Calculated properties

the N_O defect in a-In-Zn-O (In/Zn = 1/3) was studied in HSE06 (relaxed in HSE06) (remark: a learned potential made the glass; not checked against measurements, and a related check on crystals missed), where its standard deviation over sites of the effective correlation energy U equals 0.30 eV.

Within HSE06 (relaxed in HSE06), interstitial O in amorphous InGaZnO4 (cooled at 3 K/ps) (remark: a learned potential made the glass; not checked against measurements, and a related check on crystals missed) is found to have a standard deviation over sites of the effective correlation energy U of 0.38 eV.

the N_O defect in a-In-Zn-O (In/Zn = 2/1) was studied in HSE06 (relaxed in HSE06) (remark: a learned potential made the glass; not checked against measurements, and a related check on crystals missed), where its standard deviation over sites of the effective correlation energy U equals 0.57 eV.

N on O's site in amorphous In2O3 was studied in DD-PBE0 (remark: a learned potential made the glass; not checked against measurements, and a related check on crystals missed; a single hole may be bound too weakly), where its standard deviation over sites of the effective correlation energy U equals 0.68 eV.

N on O's site in amorphous In-Ga-Zn oxide (In:Ga:Zn = 2:2:1) was studied in DD-PBE0 (remark: a learned potential made the glass; not checked against measurements, and a related check on crystals missed; a single hole may be bound too weakly), where its standard deviation over sites of the effective correlation energy U equals 0.63 eV.